First-principles data

Calculations on an O monovacancy near the interface of HfO₂-capped, Ga-terminated GaAs(001) (4.4 Å into the amorphous HfO2 from interface 2, the lower cation-terminated (001) face of GaAs against HfO2, at a site bonded to 3 Hf) with DFT-r2SCAN (remark: one site in one model; shallow levels aren't counted; a lower structure may be missing) yield a stable charge across the gap of GaAs of 2 e.

With DFT-HSE06, we obtain for an As dangling bond (backed by two Ga and one As) with added NH2 near the interface of Al2O3 on As-terminated GaAs(001) (1.2 Å into the GaAs from interface 2, the lower As-terminated (001) face of GaAs against Al2O3) (remark: one site in one model; shallow levels aren't counted; a lower structure may be missing; the passivant also bonds to other atoms) a stable charge across the gap of GaAs of 0.00 e.